DFT results

When Ba2YZrO6 (space group C2/m, no. 12) (under 10 GPa) is calculated with r2SCAN, the cell length a is 10.27 Å, the cell length b is 5.903 Å, the cell length c is 6.005 Å, the D_calc is 6.174 g/cc, the average distance from each atom to its closest neighbor is 2.187 Å and the shortest center-to-vertex distance in the Zr coordination polyhedron is 2.064 Å. We ran HSE06+D3 on SeBr3 (space group Cm, no. 8) and found that its cell length a is 6.872 Å, its cell length b is 11.70 Å, its cell length c is 7.316 Å, its D_calc is 3.873 g/cc, its average distance from each atom to its closest neighbor is 2.457 Å and its conventional unit-cell parameter β is 111.7 °.